First-principles data

## UV2O6 (P42/mnm, tetragonal)
r2SCAN+U results
magnetisation: 0.45 T

## Y6BiAs3S2 (C2/m, monoclinic)
r²SCAN results
quadrupole coupling size (S): 1.23 MHz
highest NQR line (S): 0.652 MHz

## C15H9ClO2 (P-1)
HSE06 results
calculated least direct gap: 3.25 eV
calculated band gap with spin-orbit coupling: 3.20 eV

## Sr2PdAu3 (Pmm2)
r²SCAN results
electrons per atom (filled shells, Pd 4d): 9.6
band centre from the Fermi level (filled shells, Pd 4d): -2.24 eV
electrons per atom (filled shells, Au 5d): 9.8
band centre from the Fermi level (filled shells, Au 5d): -4.39 eV

## Ca3Cu4Ge4 (Immm, orthorhombic)
r²SCAN results
interband ε2 (0.5 eV): 46
interband ε2 (0.75 eV): 38
interband ε2 (1 eV): 21
interband ε2 (1.25 eV): 14
interband ε2 (1.5 eV): 10
interband ε2 (2 eV): 8.4

## C13H6CrO5 (P-1)
r2SCAN+rVV10 results
energy above hull: 391 meV/atom
cohesive energy: 5.58 eV/atom
density: 1.83 g/cm³

## Sr5Au2In (I4/mcm)
r²SCAN results
remark: metallic, and in good metals electrons carry most of the heat
bulk over shear modulus: 2.34
longitudinal sound speed: 2.87 km/s
transverse sound speed: 1.50 km/s
mean sound speed: 1.67 km/s
Debye temperature: 152 K
minimum lattice thermal conductivity: 0.30 W/(m K)

## RbK2HgF6 (P21/c, monoclinic)
r²SCAN results
field gradient Vzz (Rb): -4.79 ×10²¹ V/m²
field gradient's asymmetry (Rb): 0.96
quadrupole coupling size (Rb): 15.5 MHz
highest NQR line (Rb): 8.85 MHz
field gradient Vzz (K): 2.13 ×10²¹ V/m²
field gradient's asymmetry (K): 0.70